r2SCAN+rVV10//rev-vdW-DF2 predicts that the reaction SiBr2* → SiBr* + Br* on Si-terminated NbSi2(10-12) precovered with 15.6 Si per nm² (1.53 nm² cell) (remark: the same calculation in rev-vdW-DF2 missed its lab check on clean surfaces' barriers; the layer has a lower arrangement that the search missed; the surface itself rearranges; the layer is metastable) has an energy of the transition state relative to the gas-phase reactant of -2.49 eV and an energy of the transition state less that on the clean surface, both relative to the gas of -0.21 eV.
r2SCAN+rVV10 + harmonic transition-state theory on rescaled r2SCAN geometries and vibrations predicts that Br migration by the interstitial mechanism in IrAl (Pm-3m) (remark: not checked against measurements; the real crystal is probably full of vacancies, unlike this ideal one; the small cell strains the interstitial, raising its energy; the small cell strains the saddle, raising its energy; the path seems to pass a lower site, so the real barrier is higher; most of the impurity would be trapped at vacancies, so a measured diffusivity would be lower) has a log10 of the diffusivity in m²/s (100 °C) of -21.8, a log10 of the diffusivity in m²/s (400 °C) of -15.4, a log10 of the diffusivity in m²/s (800 °C) of -12.4, an activation energy of diffusion (Arrhenius slope at 400 °C) of 1.06 eV and a log10 of the diffusion prefactor D0 in m²/s (400 °C) of -7.4.
r2SCAN+rVV10 gives the band of the Si-N stretch of NH2 bonded to Si (2 modes per cell) at the reacting site before the step N-HfCl(NH2)2* + NH3 → N-Hf(NH2)3* + HCl (earlier: HfCl4 binds at N-H and loses Cl as HCl, then NH3 replaces the grafted group's Cl with NH2, releasing HCl (twice)) on β-Si3N4(0001) with 6.0 NH2 and 6.0 NH per nm² (1.5 nm² cell) (remark: less sure, as it couples to atoms that were held) a share of the named motion in the band of 62 %.
RPBE gives chromium at the coincidence interface of copper (111) with silicon-terminated 3C-SiC(111) (one solute atom per 0.72 nm², matched at 13:9 surface cells, rotated by 13.9°, SiC strained by -1.4% and -1.4%) (remark: not checked against measurements; an idealized interface, with no sites tried inside the SiC) a segregation energy from a substitutional site in bulk Cu (negative if bound) (most stable site) of -0.48 eV.
RPBE ΔSCF on r2SCAN+rVV10 geometries gives a surface Cu atom (bonded to H and 7 Cu; 0.1 Å above the adsorbate-free surface's top heavy atom; one of 2 alike) beside the adsorbed product of the step NH3 → NH2* + H* (NH3 dissociates at a bond to H) on bare Cu(110) (coverage 0.93 per nm²) (remark: the product may have lower forms) a core-level Cu 2p3/2 binding energy (from the Fermi level, calibrated to one measured line) of 932.59 eV and a core-level Cu 2p3/2 binding-energy shift (relative to the substrate's own line) of -0.22 eV.
PBEsol gives the band of the antisymmetric Si-O stretch of O bonded to two Si (one mode per cell) at the reacting site after the step O-H* + SiMe3(NMe2) → O-SiMe3* + HNMe2 on α-cristobalite SiO$_2$(101) surface with 4.9 single silanol groups per nm² (1.6 nm² cell) (remark: such values missed their lab check in r2SCAN+rVV10; the product may have lower forms) a harmonic wavenumber of 1066 cm-1.
transition-state theory on ωB97M-V//r2SCAN+rVV10 predicts that the reaction GeH4(g) + NH2* → NH(GeH3)* + H2(g) (exchange with a surface group; the two bonds swap partners) at a surface Ga atom on otherwise H-terminated GaN(0001) (H on three top atoms in four, a neighbouring Ga bears H, 1.05 nm² cell) (remark: not checked against measurements; the surface rearranged as it relaxed) has a log10 of the rate of crossing the barrier in s⁻¹ (from the gas at 1 Torr, per free site, 700 °C) of 1.7, a log10 of the rate of crossing the barrier in s⁻¹ (from the gas at 1 Torr, per free site, 900 °C) of 1.9, a log10 of the rate of crossing the barrier in s⁻¹ (from the gas at 1 Torr, per free site, 1100 °C) of 2.1, a log10 of the rate constant of crossing the barrier in s⁻¹ (from an intermediate, 700 °C) of 5.0, a log10 of the rate constant of crossing the barrier in s⁻¹ (from an intermediate, 900 °C) of 6.3 and a log10 of the rate constant of crossing the barrier in s⁻¹ (from an intermediate, 1100 °C) of 7.3.
DD-RSH-CAM predicts that a Nb dopant on an Al site in ordered In$_{0.25}$Al$_{0.75}$P (No. 215) (an ordered alloy) (remark: less sure for a partly filled d or f shell) has a transition level above valence band (+1/0) of 1.07 eV, a transition level below conduction band (+1/0) of 1.48 eV, a transition level above valence band (0/-1) of 2.40 eV and a transition level below conduction band (0/-1) of 0.15 eV.
G0W0@ωB97X-D3(BJ)//ωB97X-D3(BJ) gives gaseous Ni(PF3)4 (name: tetrakis(trifluorophosphine)nickel) (remark: not checked against measurements) a binding energy of occupied level 13 (counted from the highest, with levels of like energy grouped) of 38.5 eV and a binding energy of occupied level 14 (counted from the highest, with levels of like energy grouped) of 40.0 eV.
RPBE on r2SCAN geometries predicts that a Mg interstitial defect in Ta$_4$N$_5$ (No. 87) (remark: not checked against measurements) has a solution energy (against bulk Mg) of 0.03 eV.
r2SCAN+rVV10 gives the reaction O-H* + ZnMe2 → O-ZnMe* + CH4 (first ligand exchange) on α-Al$_2$O$_3$(0001) bearing 15.3 bridging OH per nm² (hydroxylated) (1.37 nm² cell) a highest occupied level of the slab (after the step, with any gaseous product gone, relative to vacuum) of -5.72 eV, a lowest unoccupied level of the slab (after the step, with any gaseous product gone, relative to vacuum) of -0.97 eV and a change in the cell's outward dipole (after the step, with any gaseous product gone, from the surface before the step) of -0.38 e Å.
RPBE predicts that LiF (Fm-3m) (in tension along [111], other stresses relaxed) (remark: past the first instability in r2SCAN) has a true tensile stress (at 32.5% tensile strain) of 27.7 GPa, a true tensile stress (at 35% tensile strain) of 28.4 GPa, a true tensile stress (at 37.5% tensile strain) of 29.0 GPa, a true tensile stress (at 40% tensile strain) of 29.4 GPa, a true tensile stress (at 42.5% tensile strain) of 29.7 GPa and a true tensile stress (at 45% tensile strain) of 29.9 GPa.